| formula | symmetry | theory | result |
|---|---|---|---|
| BaGaN | Cmcm, No. 63 | DFT-HSE06 | calculated band gap E_g 0.0 eV |
| Ti2CoNi | P4/mmm, No. 123 | DFT-r2SCAN | magnetic moment per atom 0.0 μB per atom |